Simulation summary

Q: What does r²SCAN give for the (001) surface of CuZn2AlSe4 [I-42m] (ending in half a plane of Zn over 2 Se)?
A: The tensile surface stress averaged over directions is -0.1 N/m.

Q: What does r2SCAN+rVV10 give for the (102) surface of CdZnTe2 [I-42d] (ending in Te over Cd2Zn2Te2)?
A: The tensile surface stress averaged over directions is 0.3 N/m.

Task: estimate the r²SCAN result for the AlPb$_{2}$Zr$_{5}$(100) surface [I4/mcm] (Zr-terminated, with Pb beneath).
Answer: tensile surface stress averaged over directions 1.2 N/m

Q: What does r²SCAN give for the L10 CuNi(101) surface (CuNi-terminated, with CuNi beneath)?
A: The tensile surface stress averaged over directions is 2.0 N/m.

Task: estimate the r²SCAN result for the CuRh$_{4}$Sc$_{3}$(0001) surface [R$\bar{3}$m] (terminated by half a layer of Cu, with Rh beneath).
Answer: tensile surface stress averaged over directions 0.5 N/m

Task: estimate the r²SCAN result for the NaCl-type PSc(110) surface (terminated by half a layer of PSc, with PSc beneath).
Answer: tensile surface stress averaged over directions 0.8 N/m

Task: estimate the r2SCAN+rVV10 result for the ScSe$_{4}$Te(110) surface [C2/m] (terminated by half a layer of Te, with Se beneath).
Answer: tensile surface stress averaged over directions 0.0 N/m

Task: estimate the r²SCAN result for the Au$_{2}$Ba$_{8}$PtRh(10$\bar{1}$) surface [P2/m] (terminated by 2 Ba, with 2 Ba and RhPtAu$_{2}$ beneath).
Answer: tensile surface stress averaged over directions 0.2 N/m

Q: What does r2SCAN+rVV10 give for the AlSb$_{3}$Sr$_{3}$(201) surface [Cmce] (Sr-terminated, with Sb, Sr, Sb, Al, Sr, Sb and Sr beneath)?
A: The tensile surface stress averaged over directions is 0.4 N/m.

Q: What does r²SCAN give for the InNTi$_{2}$(10$\bar{1}$0) surface [P6$_{3}$/mmc] (terminated by half a layer of N, with Ti$_{2}$In beneath)?
A: The tensile surface stress averaged over directions is 0.6 N/m.

Q: What does r²SCAN give for the (001) surface of BaPd [Cmcm] (ending in half a plane of BaPd over BaPd)?
A: The tensile surface stress averaged over directions is 0.5 N/m.

Q: What does r²SCAN give for the AsBeNa(11$\bar{2}$4) surface [P6$_{3}$/mmc] (AsBeNa-terminated, with AsBeNa beneath)?
A: The tensile surface stress averaged over directions is 0.2 N/m.

Q: What does r²SCAN give for the cubic BaO$_{3}$Ti(211) surface [Pm$\bar{3}$m] (terminated by half a layer of O, with BaTiO beneath)?
A: The tensile surface stress averaged over directions is -0.4 N/m.

Task: estimate the r2SCAN+rVV10 result for the In$_{2}$Se$_{4}$Sn(20$\bar{1}$) surface [C2/m] (Se-terminated, with In, Se and Sn beneath).
Answer: tensile surface stress averaged over directions 0.9 N/m

Q: What does r2SCAN+rVV10 give for the (201) surface of As2Se2S [C2/m] (ending in Se over S)?
A: The tensile surface stress averaged over directions is 0.1 N/m.

Task: estimate the r²SCAN result for the SiZr$_{3}$(001) surface [P4$_{2}$/n] (Zr-terminated, with Zr and ZrSi beneath).
Answer: tensile surface stress averaged over directions 1.7 N/m

Q: What does r2SCAN+rVV10 give for the Ca$_{2}$Sb(101) surface [I4/mmm] (terminated by half a layer of Ca, with Ca and Sb beneath)?
A: The tensile surface stress averaged over directions is 0.3 N/m.

Task: estimate the r²SCAN result for the Al$_{3}$Ti$_{2}$V(110) surface [Cmmm] (terminated by half a layer of V, with Al beneath).
Answer: tensile surface stress averaged over directions 0.9 N/m

Q: What does r²SCAN give for the (010) surface of SrIn4 [C2/m] (ending in SrIn4 over SrIn4)?
A: The tensile surface stress averaged over directions is 0.5 N/m.

Q: What does r²SCAN give for the (101) surface of Sr5Ag2Zn [I4/mcm] (ending in half a plane of Sr over Sr and Ag)?
A: The tensile surface stress averaged over directions is 0.4 N/m.

Q: What does r²SCAN give for the (111) surface of FeGe2 [Fm-3m] (ending in Ge over Fe)?
A: The tensile surface stress averaged over directions is 1.1 N/m.

Q: What does r²SCAN give for the orthorhombic LaO$_{3}$Ti(100) surface (terminated by 2 O, with La beneath)?
A: The tensile surface stress averaged over directions is 2.4 N/m.

Q: What does r²SCAN give for the InS$_{3}$Sc$_{6}$(10$\bar{2}$) surface [P2$_{1}$/m] (ScIn-terminated, with Sc$_{4}$S beneath)?
A: The tensile surface stress averaged over directions is 0.8 N/m.

Q: What does r²SCAN give for the AlB2-type B$_{2}$Cr(10$\bar{1}$1) surface [P6/mmm] (B-terminated, with Cr beneath)?
A: The tensile surface stress averaged over directions is 4.9 N/m.